DFT results

Crystal & Symmetry & Method & Result \\
\hline
LiSbO2 & Pc & PBE & formation energy -1.60 eV atom⁻¹ \\
Ce2Pt2In intermetallic & P4/mbm & r²SCAN & highest magnetic moment on any atom 0.81 μB; spontaneous magnetization 0.17 T; absolute DOS spin polarization at E_F 60 %; min(E_non-FM) − E_FM 0.0 meV per magnetic atom \\
Gd4C2SeF2 & R-3m & r²SCAN & crystallographic density D_x 7.95 g/cm3; ΔE vs. competing phases 5 meV/atom; E_coh 5.97 eV atom⁻¹ \\
silver manganese gallium sulfide (AgMn2GaS4) & Pmn21 & r²SCAN & crystallographic density D_x 4.01 g/cm3; ΔE vs. competing phases -1 meV/atom; E_coh 3.88 eV atom⁻¹ \\